First-principles data

the gas-phase electron-impact dissociative ionization MoOF$_{3}$ + e⁻ → F⁺ + MoOF$_{2}$ + 2e⁻ was studied in r²SCAN-D4//ωB97X-D3(BJ) (remark: not checked against measurements), where its thermodynamic threshold energy at 0 K equals 22.38 eV. Within B2GP-PLYP-D3(BJ)//ωB97X-D3(BJ), the process B$_{2}$(OH)$_{4}$(g) + e⁻ → HOB(OH)B(O)OH⁺(g, rearranged) + H(g) + 2e⁻ (parent molecule: tetrahydroxydiboron) (remark: not checked against measurements) is found to have a thermodynamic threshold energy at 0 K of 9.34 eV. the gas-phase dissociative electron attachment e⁻ + Hdmae → dmae⁻ + H (parent molecule: 2-dimethylaminoethanol, dmae: 2-dimethylaminoethoxyl radical) was studied in CCSD(T)//ωB97X-D3(BJ) (remark: not checked against measurements), where its thermodynamic threshold energy at 0 K equals 2.66 eV. the gas-phase ion-pair formation e⁻ + CoFCl2 → CoFCl⁺ + Cl⁻ + e⁻ was studied in r²SCAN-D4//ωB97X-D3(BJ) (remark: not checked against measurements), where its thermodynamic threshold energy at 0 K equals 9.25 eV. the gas-phase electron-impact dissociative ionization SnCl$_{2}$(OH)$_{2}$ + e⁻ → OH⁺ + SnCl$_{2}$(OH) + 2e⁻ was studied in ωB97M-V//ωB97X-D3(BJ) (remark: not checked against measurements), where its thermodynamic threshold energy at 0 K equals 16.61 eV. the gas-phase dissociative ionization e⁻ + AlH3(NMe3) → AlH3 + NMe3⁺ + 2 e⁻ was studied in r²SCAN-D4//ωB97X-D3(BJ) (remark: not checked against measurements), where its thermodynamic threshold energy at 0 K equals 8.86 eV. Within PBE0-D3(BJ)//ωB97X-D3(BJ), the gas-phase electron-impact dissociative ionization e + HfH$_{3}$Cl → HfH$_{2}$Cl⁺ + H + 2e (remark: not checked against measurements) is found to have a thermodynamic threshold energy at 0 K of 10.61 eV. the gas-phase dissociative electron attachment e⁻ + GaMe2F → GaMe2 + F⁻ was studied in CCSD(T)//ωB97X-D3(BJ) (remark: not checked against measurements), where its thermodynamic threshold energy at 0 K equals 2.56 eV. the gas-phase dissociative ionization e⁻ + SiCp → Si⁺ + Cp + 2 e⁻ was studied in B2GP-PLYP-D3(BJ)//ωB97X-D3(BJ) (remark: not checked against measurements), where its thermodynamic threshold energy at 0 K equals 11.06 eV. the gas-phase electron-impact dissociative ionization e + HOI → OH⁺ + I + 2e was studied in ωB97M-V//ωB97X-D3(BJ) (remark: not checked against measurements), where its thermodynamic threshold energy at 0 K equals 14.91 eV. the I⁻ + N channel in DEA to gaseous NI was studied in PBE0-D3(BJ)//ωB97X-D3(BJ) (remark: not checked against measurements), where its thermodynamic threshold energy at 0 K equals -1.14 eV. Within PBE0-D3(BJ)//ωB97X-D3(BJ), the gas-phase dissociative ionization e⁻ + PMe2(NHMe) → PMe2 + NHMe⁺ (rearranged) + 2 e⁻ (remark: not checked against measurements) is found to have a thermodynamic threshold energy at 0 K of 9.15 eV.